Simulation summary

| crystal | space group | case | theory | remark | change in unrelaxed cleavage energy per Ca atom with respect to the pristine crystal [eV] | peak tensile stress in unrelaxed cleavage [GPa] | peak traction change Δσ_max/σ_max,0 relative to the pure crystal [%] |
|---|---|---|---|---|---|---|---|
| Cu | Fm-3m | cleavage through a sheet of Ca on Cu sites in the (100) plane, 3.92 Ca per nm² or 1 per 4 primitive cells of the plane, neutral cell, cut between atomic planes 1.79 Å apart | r2SCAN | not checked against measurements | -1.06 | 18.1 | -23.2 |